First-principles data

Y4As2TeSe [P2/m] by r2SCAN+rVV10 → electronic density of states at the Fermi level N(E_F) 0.37 per eV per atom
Al2Pt2CoFeHf2 [P-4m2] by DFT-r2SCAN → electronic density of states at the Fermi level N(E_F) 0.30 per eV per atom
Co2TaAl [P4/mmm] by DFT-r2SCAN → electronic density of states at the Fermi level N(E_F) 0.36 per eV per atom
Rh2YCaAs2 [P-3m1] by DFT-r2SCAN → electronic density of states at the Fermi level N(E_F) 0.87 per eV per atom
SmRh3 [P63/mmc] by DFT-r2SCAN → electronic density of states at the Fermi level N(E_F) 0.82 per eV per atom
K2LiNiCl6 [R-3m] by r2SCAN+U → electronic density of states at the Fermi level N(E_F) 0.26 per eV per atom
ScNi3Zn9 [C2/m] by DFT-r2SCAN → electronic density of states at the Fermi level N(E_F) 0.38 per eV per atom
Sn3Pt8La3 [C2/m] by DFT-r2SCAN → electronic density of states at the Fermi level N(E_F) 0.40 per eV per atom
RhTiHf [P4/mmm] by DFT-r2SCAN → electronic density of states at the Fermi level N(E_F) 0.59 per eV per atom
Pt2CrSi3 [Pmc21] by DFT-r2SCAN → electronic density of states at the Fermi level N(E_F) 0.12 per eV per atom
Ir2RuTi3 [P4/mmm] by DFT-r2SCAN → electronic density of states at the Fermi level N(E_F) 0.66 per eV per atom
SnBaTe2F [P4/nmm] by r2SCAN+rVV10 → electronic density of states at the Fermi level N(E_F) 0.41 per eV per atom